With harmonic transition-state theory on rev-vdW-DF2, we obtain for the reaction Al(CH3)2* + MoO2F2* → Al(CH3)2F* + MoO2F* on Mo(110) (remark: this method missed its lab check on barriers; a pose with a barely broken bond is lower; only an estimate, as no saddle converged) a base-10 logarithm of the per-site reverse rate constant in s⁻¹ at 300 °C and unit coverages of 3.5.
With LDA on r²SCAN geometries, we obtain for the (111) ISF in cubic C [Fd-3m] (ε_⊥ = +3% (tension positive), energies as enthalpies at the resulting constant normal stress) (remark: not checked against measurements) a planar fault energy of 91.0 mJ/m².
Calculations on a Ga atom (bonded to 4 O; 3.26 Å from the defect) at an O vacancy (charge +2; the missing O was bonded to 2 In, 1 Ga and 1 Zn; nearest metals Zn at 2.0 Å, In at 2.4 Å, Ga at 2.6 Å, In at 2.8 Å and Zn at 3.2 Å) in melt-quenched amorphous InGaZnO4 (quench rate 3 K/ps) with r²SCAN (remark: such values missed their lab check; a learned potential made the glass) yield a ⁷¹Ga C_Q of 9.3 MHz and a quadrupolar asymmetry parameter η_Q of 0.46.
With harmonic transition-state theory on optB88-vdW//rev-vdW-DF2, we obtain for the reaction H2* + F* → HF* + H* on Ru(0001) precovered with 5.9 I per nm² (1.02 nm² cell) (remark: the same calculation in rev-vdW-DF2 missed its lab check on clean surfaces' barriers; the barrier may be too high, as the path starts above the reactants' lowest state) a lg(k_f/s⁻¹) at 200 °C, site-normalised, unit coverages of 2.7, a lg(k_f/s⁻¹) at 300 °C, site-normalised, unit coverages of 4.3, a lg(k_f/s⁻¹) at 400 °C, site-normalised, unit coverages of 5.5 and a base-10 logarithm of the per-site reverse rate constant in s⁻¹ at 300 °C and unit coverages of 7.3.
Calculations on SiHCl3_ads on cobalt (0001) with r²SCAN+rVV10//rev-vdW-DF2 (remark: the same calculation in rev-vdW-DF2 missed its lab check; some starts fell apart, so it may be short-lived) yield a chemisorption or physisorption energy (negative if bound) of -0.52 eV and a formation energy taking HCl(g), SiH4(g) and H2(g) as reference states of -3.06 eV.
Calculations on a C atom (bonded to 3 H and C) of intact adsorbed EtSH on amorphous Al2O3 with 7.2 OH per nm² (coverage 0.90 per nm²) with r²SCAN ΔSCF on r²SCAN+rVV10 geometries (remark: its lab check passed, but had no case like this; one small patch, and a learned potential made the glass; the surface is metastable, as it has a lower form) yield an E_B(C 1s) (adsorbate-free surface E_vac = 0, calibrated to one experimental line) of 290.25 eV.
Calculations on the Ga–vacancy pair (Ga_Ge–Va_Ge) in Ge (total magnetic moment 0 μB for q = -1 and 1 μB for q = -2) with HSE06 (remark: the spin is unsure; other motions may carry the capture; depends on the cell's size; such barriers missed their lab check, and real ones can be far lower) yield a Marcus activation energy for hole capture by the defect in charge state -2 of 0.65 eV.
With binary-encounter-Bethe (BEB) theory on Hartree-Fock orbitals with an ωB97M-V threshold, we obtain for gaseous Ga(OEt)2 (name: diethoxogallium) (remark: not checked against measurements) a σ_ion (total, electron impact, 70 eV) of 16.1 Å², a σ_ion (total, electron impact, 100 eV) of 16.1 Å², a σ_ion (total, electron impact, 200 eV) of 13.3 Å², a σ_ion (total, electron impact, 500 eV) of 8.18 Å² and a σ_ion (total, electron impact, 1000 eV) of 5.09 Å².